{"compound": "CeAu2Al2", "space_group": "P4/nmm", "method": "r2SCAN", "elastic shear modulus [GPa]": 41, "E-modulus [GPa]": 108}
{"compound": "rhombohedral CaHf(BO₃)₂", "space_group": "R3̄", "method": "LDA", "elastic shear modulus [GPa]": 62, "E-modulus [GPa]": 162}
{"compound": "cubic NaAcAu₂", "space_group": "Fm3̄m", "method": "r2SCAN", "elastic shear modulus [GPa]": 4, "E-modulus [GPa]": 13}
{"compound": "orthorhombic Si₂Se", "space_group": "Cmcm", "method": "r2SCAN", "elastic shear modulus [GPa]": 21, "E-modulus [GPa]": 50}
{"compound": "rhombohedral Li₂Co₃NbO₈", "space_group": "R3̄m", "method": "r²SCAN+rVV10", "elastic shear modulus [GPa]": 71, "E-modulus [GPa]": 184}
{"compound": "cubic In₃₁VN₃₂", "space_group": "Pm3̄m", "method": "r2SCAN", "elastic shear modulus [GPa]": 109, "E-modulus [GPa]": 275}
{"compound": "Ba2ZnUO6", "space_group": "Fm-3m", "method": "r2SCAN", "elastic shear modulus [GPa]": 50, "E-modulus [GPa]": 133}
{"compound": "rhombohedral Hf₆AlN", "space_group": "R3̄", "method": "r2SCAN", "elastic shear modulus [GPa]": 58, "E-modulus [GPa]": 151}